Calculated properties

Compound; System; Theory; Remark; Peak depth of the impinging Ne relative to the slab's highest atom (negative on the vacuum side) [Å]; Distance of closest approach between the projectile and any Cu atom [Å]; max. recoil energy (target Cu atoms) [eV]
Cu(111) without adsorbates; one impact of a neutral 25 eV Ne atom, incident along the normal, aimed at a point 0.1 Å from the highest Cu atom, on a line that passes 0.10 Å from Cu at the top and 1.36 Å from Cu 2.1 Å below the top, slab at 0 K; r2SCAN molecular dynamics; "the pseudopotentials make the closest collision's repulsion too low; one trajectory, not a mean"; -1.03; 1.13; 15.44